Calculated properties

Crystal; Space group; Case; Method; Remark; E_vac − EF [eV]
YbCr2Si2; I4/mmm; (100) surface, 7.4 Å film; mBEEF; doubtful; 4.18